First-principles data

r2SCAN run on Ir4NiY2P3 (space group #115) finished: P 3p orbital occupancy per atom = 3.5, phosphorus 3p band centre (filled states only, Fermi level at zero) = -5.71 eV
r2SCAN run on Ag3RbS2 (space group #12) finished: Rb 4p orbital occupancy per atom = 6.0, DOS-weighted average of E − E_VBM over occupied Rb 4p states = -11.22 eV, Ag 4d orbital occupancy per atom = 9.8, DOS-weighted average of E − E_VBM over occupied Ag 4d states = -3.95 eV, S 3p orbital occupancy per atom = 5.0, DOS-weighted average of E − E_VBM over occupied S 3p states = -2.74 eV